Simulation summary

Q: What does LDA give for ordered GaP0.75As0.25 in P-4m2 (-0.8% isotropic strain within the (001) plane)?
A: The out-of-plane strain normal to (001) is 0.702 %.

Task: estimate the r²SCAN result for BaTiO3 in I4/m (-1% biaxial strain in the (001) plane).
Answer: out-of-plane strain normal to (001) 0.714 %

Q: What does PBEsol give for Zr2Si (dizirconium silicide) in I4/mcm (+1.5% isotropic strain within the (001) plane)?
A: The out-of-plane strain normal to (001) is -0.930 %.

Task: estimate the PBEsol result for Al8Mn4La in I4/mmm (-0.75% isotropic strain within the (001) plane).
Answer: out-of-plane strain normal to (001) 0.296 %

Task: estimate the PBEsol result for Bi2PbMg in P4/mmm (-2.4% isotropic strain within the (001) plane).
Answer: out-of-plane strain normal to (001) 2.823 %

Q: What does LDA give for ZnCuO2 in P-4m2 (+1% isotropic strain within the (001) plane)?
A: The out-of-plane strain normal to (001) is -1.802 %.

Q: What does PBEsol give for InGa2PBi2 in I-4m2 (-3% isotropic strain within the (001) plane)?
A: The out-of-plane strain normal to (001) is 3.495 %.

Task: estimate the PBE result for ordered Hf0.25Zr0.75O2 in P-4m2 (+0.8% isotropic strain within the (001) plane).
Answer: out-of-plane strain normal to (001) -0.310 %